Experimentally, bulk CuGaSe2 (chalcopyrite, I-42d) has a band gap of 1.67 eV (direct). When the chalcopyrite copper gallium selenide(110) surface (5.9 Å thick film) is calculated with PBEsol+D3, the calculated electronic band gap is 0.6 eV.
When Ni6Cu4AlGa [C2/m] is calculated with HISS, the calculated electronic band gap is 0.0 eV.
When the (010) surface of YAlN2 [Pna21] (7.0 Å film) is calculated with r2SCAN+D3(BJ)-ATM, the calculated Eg^dir is 2.437 eV.
When the CaAl4(100) surface [I4/mmm, #139] (4.3 Å thick film) is calculated with DFT (PBEsol) (remark: doubtful), the near-Fermi-level density of states (DOS, window half-width ≈ 0.2 eV) is 0.588 states/eV per atom.
When a P substitutional on Se in Rb2Cd2OSe2 [C2/m, #12] (sublattice concentration 1/8) is calculated with r2SCAN+D3(BJ)-ATM (remark: doubtful: it includes the strain energy of another functional's geometry), the energy of substitution is 2.6 eV.
When the (110) surface of PtNiCu3 [Imm2] (8.4 Å film) is calculated with AM05 (remark: doubtful: it includes the strain energy of another functional's geometry), the surface energy γ is 2.0 J/m².
When a Ga substitutional on Au (site 2 of 4) in Au4AgCu2Sn5 [P3m1, #156] (sublattice concentration 1/12) is calculated with HISS, the near-Fermi-level density of states (DOS, window half-width ≈ 0.4 eV) is 0.312 states/eV per atom.
When Zr5Al3N [P63/mcm, #193] is calculated with r2SCAN meta-GGA, the near-Fermi-level density of states (DOS, window half-width ≈ 0.4 eV) is 0.651 states/eV per atom.
We ran OFR2 on CaRuBi2O8 [P2/m, #10] and found that its near-Fermi-level density of states (DOS, window half-width ≈ 0.4 eV) is 0.454 states/eV per atom.
We ran Stillinger-Weber (force field) on Hg2ZnS3 [Cmc21, #36] (remark: without LO-TO splitting) and found that its maximum zone-center phonon frequency (no LO-TO splitting) is 437 cm-1.
We ran N12 on a neutral Pd-on-Ni antisite in PdNiIn2 [Fm-3m] (32-atom cell) and found that its near-Fermi-level density of states (DOS, window half-width ≈ 0.4 eV) is 0.414 states/eV per atom.
When SnPtTeS3 [P1, #1] is calculated with HSE06 hybrid DFT, the median optical transition energy is 3.267 eV.
We ran PBEsol+U on the fluorite neptunium(IV) oxide(110) surface (5.6 Å thick film) and found that its maximum local spin moment is 3.139 Bohr magnetons.
When NaAg2Bi3ZrS8 [C2/m, #12] is calculated with MACE-MPA-0 (machine-learned potential), the volume per atom is 24 Å³ per atom.
When an isolated sheet of SbTeBr [P3m1, #156] (2 layers thick) is calculated with HSE06+D3(BJ), the me* is 0.19 mₑ.
When Al4Se4TeS [Pmm2, #25] is calculated with DFT (PBEsol), the me* is 0.31 mₑ.
When La2InSi2 [P4/mbm, #127] is calculated with HSE06 hybrid DFT, the near-Fermi-level density of states (DOS, window half-width ≈ 0.4 eV) is 0.365 states/eV per atom.
When an isolated sheet of mercury(II) bromide (HgBr2) [P-3m1, #164] (2 layers thick) is calculated with HSE06+D3, the ⟨dNN⟩ is 2.827 Å, the distance between the outermost atomic planes is 9.529 Å and the mean spacing of neighbouring layers is 6.389 Å.
When the Cs2TiClBr5(100) surface [I4mm, #107] (14.9 Å thick film) is calculated with DFT (PBEsol), the ionization energy is 6.3 eV.
When scandium arsenate (ScAsO4) [P21/c, #14] is calculated with M06-HF, the calculated electronic band gap is 11.8 eV.
We ran r2SCAN meta-GGA on the Au2Ag3(001) surface [C2/m, #12] (4.5 Å thick film) and found that its near-Fermi-level density of states (DOS, window half-width ≈ 0.2 eV) is 0.214 states/eV per atom.
We ran r2SCAN meta-GGA on a Si substitutional on Al in Hf2PdAl3 [P63/mmc, #194] (sublattice concentration 1/18) and found that its unit-cell edge length a is 5.287 Å, its c lattice constant is 8.305 Å, its ⟨d⟩ from the doped site to its 12 NNs is 2.820 Å and its ΔV/V (per-atom volumes) is -0.658 %.
When FeIn2Se4 [I-42m] is calculated with DFT (PBEsol), the near-Fermi-level density of states (DOS, window half-width ≈ 0.4 eV) is 0.391 states/eV per atom, the spin polarization P close to the Fermi level is -93.51 % and the maximum local spin moment is 3.183 Bohr magnetons.
When the neutral Mg vacancy in MgScCu2Ga2 [P-3m1, #164] (36-atom simulation cell, with respect to the elemental phases) is calculated with HSE06 hybrid DFT (remark: doubtful: it includes the strain energy of another functional's geometry), the formation enthalpy is 2.0 eV.
When KSrBr3 [Cmcm, #63] is calculated with HSE06 hybrid DFT, the volume per atom is 36 Å³ per atom.
We ran r2SCAN+SOC on a Li substitutional on Ag in CaAg2In5 [Immm, #71] (sublattice concentration 1/6) (remark: doubtful: it includes the strain energy of another functional's geometry) and found that its energy of substitution is -0.3 eV.
We ran PET-OMAD-S (machine-learned potential) on the ordered YIn0.2Al0.8(110) surface [P4/mmm, #123] (7.6 Å thick film) and found that its surface energy γ is 1.2 J/m².
When a slab cut parallel to the (110) plane of ordered MgZr0.5Ti0.5 (approx. thickness 8 Å, Zn instead of the outermost Mg) is calculated with DFT (PBEsol), the calculated electronic band gap is 0.0 eV.
When HfZr2S6 [P-31m, #162] is calculated with rev-vdW-DF2, the calculated Eg^dir is 1.476 eV.
When the (100) surface of VPd5Au2 [I4/mmm] (9.8 Å film) is calculated with HSE06 hybrid DFT, the net spin moment is 0.2 μ_B/atom.
We ran r2SCAN meta-GGA on ordered PdGe0.5Si0.5 [P4mm, #99] and found that its volume per atom is 15 Å³ per atom.
When RbNbI4Cl2 [P-1, #2] is calculated with DFT (PBEsol), the calculated electronic band gap is 0.6 eV.